DFT results

SrSn0.625Zr0.375O3 [I4/mcm, #140], random solid solution by r2SCAN (remark: The cell didn't keep the structure that is given, since the atoms of one kind of site moved 0.33 Å together, so its values are those of a distorted form) → volume 14 Å³ per atom
ZnIrSr6 [C2/m, #12] by r2SCAN+rVV10 → volume 44 Å³ per atom
Ta0.25W0.75Se2 [P63/mmc], random alloy by r2SCAN+rVV10 → volume 21 Å³ per atom
MgSe0.375Te0.625 [P63mc, #186], random solid solution by r2SCAN+rVV10 → volume 30 Å³ per atom
Ca2Ga0.5Al1.5O5 [Ima2, #46], random solid solution by r2SCAN → volume 11 Å³ per atom
Cu3Sb0.375As0.625S4 [I-42m], random alloy by r2SCAN → volume 19 Å³ per atom
pyrochlore In2Mn2O7 by r2SCAN+U → volume 10 Å³ per atom
Ga2Zn2Cu5 [C2/m, #12] by r2SCAN → volume 13 Å³ per atom